compound  space group  method  modulus of elasticity in shear [GPa]  modulus of elasticity in tension [GPa]  observed
tetragonal B2Ru5Ta3  P4/mbm, no. 127  r2SCAN+rVV10  178  448  -
monoclinic Mo17N36Ru  Cm, no. 8  DFT-r2SCAN  207  517  -
Ca3ZrTi2(BO3)6  P-3  DFT-r2SCAN  63  162  -
orthorhombic Ga5Na2Pt3  Ibam, no. 72  DFT-r2SCAN  31  83  -
Gd2Si  I4/mcm  DFT-r2SCAN  46  111  -
orthorhombic Ge15Hf24V  Imm2, no. 44  DFT-r2SCAN  88  219  -
c-boron nitride  -  r2SCAN+rVV10  405  905  shear modulus 405 GPa (cubic, polycrystal, 298 K, binderless sintered, grain size 2-12 um), Young's modulus 850 GPa (cubic, polycrystal, bulk, 100 nm indent depth, nanoindentation)
trigonal Cr3I7Te  P3m1, no. 156  r2SCAN+rVV10  13  33  -